DFT results

DFT (r2SCAN) predicts that a (010) film of AgIn5 (about 13 Å thick) (remark: doubtful) has a DOS near EF (about ±0.2 eV) of 0.404 states/eV per atom.
hybrid DFT (HSE06) predicts that a (110) film of MoRu2Al (about 8 Å thick, with Pt for the outermost Ru) has a DOS near EF (about ±0.2 eV) of 0.440 states/eV per atom.
rev-vdW-DF2 predicts that BaMgZn2Ga2 (P-3m1) has a DOS near EF (about ±0.2 eV) of 0.414 states/eV per atom.
hybrid DFT (HSE06) predicts that the (0 1 0) facet of Y2Hf2N3 (C2/m) (5.0 Å thick film) has a DOS near EF (about ±0.2 eV) of 0.518 states/eV per atom.
DFT (LDA) predicts that the (110) surface of Ir2PtNiAl4 (P4mm) (10.4 Å film) has a DOS near EF (about ±0.2 eV) of 0.485 states/eV per atom.
DFT (r2SCAN) predicts that the (1 1 0) facet of RuCo4Ni3 (Pmm2) (10.1 Å thick film) has a DOS near EF (about ±0.2 eV) of 0.890 states/eV per atom, a spin polarization around the Fermi energy of -60.17 % and a maximum site-projected spin moment of 2.075 μ_B.
DFT-PBEsol predicts that the (001) surface of Ag3Te2 (P-421m) (5.1 Å film) has a DOS near EF (about ±0.2 eV) of 1.014 states/eV per atom.
DFT-PBEsol predicts that NbAuAl (P63/mmc) has a DOS near EF (about ±0.2 eV) of 0.678 states/eV per atom, a VRH shear modulus G of 78.12 GPa, a Young's modulus (Voigt–Reuss–Hill average) of 203.7 GPa, a C11 of 293.5 GPa, a C12 of 143.7 GPa and a C13 of 114.0 GPa.
DFT-PBEsol gives the (0 1 0) facet of AuZn5 (P21/m) (12.0 Å thick film) (remark: doubtful) a DOS near EF (about ±0.2 eV) of 0.270 states/eV per atom.
DFT (r2SCAN) gives the (11-20) surface of NbMoRuC (P-6m2) (4.5 Å film) a DOS near EF (about ±0.2 eV) of 0.779 states/eV per atom.
DFT-PBEsol predicts that the (11-20) facet of kotulskite (PdTe) (P63/mmc) (6.2 Å thick film) (remark: doubtful) has a DOS near EF (about ±0.2 eV) of 0.454 states/eV per atom.
DFT (r2SCAN) predicts that the (11-20) facet of SrAu2Cu (R-3m) (11.1 Å thick film) has a DOS near EF (about ±0.2 eV) of 0.284 states/eV per atom.
DFT (r2SCAN) predicts that the (10-10) facet of Ca2MgRh3 (P63/mmc) (9.5 Å thick film) has a DOS near EF (about ±0.2 eV) of 0.673 states/eV per atom.
DFT-PBEsol gives the (1 1 0) facet of Hf2NbCN2 (I4mm) (9.0 Å thick film) a DOS near EF (about ±0.2 eV) of 0.356 states/eV per atom.
hybrid DFT (HSE06) gives the (3 1 1) facet of fluorite-type AuAl2 (5.4 Å thick film) (remark: doubtful) a DOS near EF (about ±0.2 eV) of 0.365 states/eV per atom.
DFT-PBEsol predicts that the (1 1 0) facet of MnPt2Al (P4/mmm) (4.0 Å thick film) (remark: not the ground state) has a DOS near EF (about ±0.2 eV) of 0.503 states/eV per atom and a maximum site-projected spin moment of 4.107 μ_B.